Computed values

formula	symmetry	case	theory	net spin moment of the cell [μB]	largest spin moment on one atom [μB]
Al2GaYN4	Pm, No. 6	Ga-site Pb, 1 in 4	r2SCAN	1	0.212